Computed values

| Formula | Case | Theory | Remark | Result |
|---|---|---|---|---|
| near-interface Si vacancy in SiO2/Si(111) | 1.5 Å into the Si from interface 2, at a site bonded to 4 Si | HISS | one site in one model; one charge is only metastable; a nearby site is lower; a lower state of another sort isn't counted; includes a wider rearrangement of the stack; the carrier is trapped on other atoms nearby; the same calculation in HSE06 missed its lab check | thermodynamic charge-state transition energy (-1/-2) from the top of the silicon valence band 2.09 eV |
| O vacancy near the interface of HfO2/SiO2 on the Si(001) substrate | 0.1 Å into the amorphous HfO2 from interface 3, the second interface of SiO2 with HfO2, at a site bonded to 2 Hf + 1 Si | TASK | one site in one model; one charge is only metastable; the same calculation in HSE06 missed its lab check | thermodynamic charge-state transition energy (+1/0) from the top of the silicon valence band -1.13 eV |
| an O vacancy with added H and F near the interface of Si4O5N2 on Si(001) | 0.3 Å into the amorphous Si4O5N2 from interface 1 | r2SCAN | one site in one model; one charge is only metastable; its depth differs with its charge; the same calculation in HSE06 missed its lab check | thermodynamic charge-state transition energy (+1/0) from the top of the silicon valence band -1.35 eV |
| interstitial O near the interfaces of the Hf0.5Zr0.5O2/SiO2 stack on Si(001) | 0.7 Å into the amorphous SiO2 from interface 2, the first interface of SiO2 with Hf0.5Zr0.5O2, bonded to 1 Hf + 2 Zr at charge 0, bonded to 1 Hf + 2 Si at charge -2 | HISS | one site in one model; one charge is only metastable; its depth differs with its charge; the same calculation in HSE06 missed its lab check | thermodynamic charge-state transition energy (-1/-2) from the top of the silicon valence band -2.71 eV |
| V_N carrying 2 extra H atoms near the Si2N2O/Si(001) heterointerface | 0.2 Å into the Si from interface 1 | r2SCAN | one site in one model; one charge is only metastable; the passivant doesn't stay bonded at the defect; the defect moves or rebonds away from this site; the same calculation in HSE06 missed its lab check | thermodynamic charge-state transition energy (+3/+2) from the top of the silicon valence band -0.18 eV; thermodynamic charge-state transition energy (+3/+1) from the top of the silicon valence band -0.68 eV; thermodynamic charge-state transition energy (+2/+1) from the top of the silicon valence band -1.17 eV |